{"compound": "La₄Au₃Cu", "space_group": "No. 25", "method": "WC", "N(E) within ~0.4 eV of EF [states/eV per atom]": 0.891}